First-principles data

We ran HSE06 on Sn on Ga's site next to a vacancy of N in wurtzite GaN (P63mc) (charge +1, spin 1/2, about C1 symmetry, nucleus: Ga with 4 N at 1.94 to 1.96 Å, 5.18 Å from the atom with the most spin) (remark: the isotropic part lacks core polarization) and found that its smallest-magnitude principal value of the ⁶⁹Ga hyperfine tensor is 45.1 MHz, its ⁶⁹Ga A-tensor eigenvalue of intermediate magnitude is 45.3 MHz and its ⁶⁹Ga A-tensor eigenvalue of largest magnitude is 55.4 MHz.